* B20 CoSi in P213: WC computed occupied-unoccupied gap 0.000 eV
* hexagonal Sr₆AlGaN₆ in P6̄, no. 174, Si_N defect (next to 1 Ga), 1 in every 12 substituted: r²SCAN computed occupied-unoccupied gap 0.000 eV
* trigonal ordered MoS₁.₅Se₀.₅ in P3m1, no. 156, v_S (q = 0) defect (site 2 of 3), 24 atoms per supercell: rVV10 computed occupied-unoccupied gap 0.098 eV
* monoclinic ordered WSe₁.₂₅Te₀.₇₅ in Pm, no. 6, Fe_W defect (site 2 of 4), 1 in every 8 substituted: PBE computed occupied-unoccupied gap 0.030 eV
* monoclinic TaAs₂ (tantalum diarsenide) in C2/m, no. 12, P_As defect (5-fold site), 4.17% P substitution: PBEsol computed occupied-unoccupied gap 0.000 eV
* TiSn₂Se₆, Al_Sn defect in a sheet, 1 in every 6 substituted: RPBE computed occupied-unoccupied gap 0.000 eV
* trigonal Ga₈Te₂Se₃S₃ in P3m1, no. 156, Ge_Ga defect (site 2 of 8), 1 in every 24 substituted: LDA computed occupied-unoccupied gap 0.000 eV
* orthorhombic ordered InP₀.₅As₀.₅ in Pmm2, no. 25, As_In (q = 0) defect (site 4 of 6), 24 atoms per supercell: PBEsol computed occupied-unoccupied gap 0.000 eV
* rhombohedral GaAlAsSb in R3m, no. 160, Al_Ga (q = 0) defect, 28 atoms per supercell: PBE+D3(BJ) computed occupied-unoccupied gap 0.000 eV
* rhombohedral TiSi₆C₇ in R3m, no. 160, B_C defect (site 3 of 7), 14.3% B substitution: GFN1-xTB (tight binding) computed occupied-unoccupied gap 0.000 eV
* rock-salt SnTe in Fm-3m: PBEsol computed occupied-unoccupied gap 0.025 eV
* tetragonal ordered Si₀.₅Ge₂.₅N₄ in I4̄, no. 82, v_Ge (q = 0) defect (site 1 of 2), 28 atoms per supercell: HSE06 computed occupied-unoccupied gap 1.468 eV, total spin moment per cell 4 μ_B, maximum atom-resolved spin moment 0.574 μ_B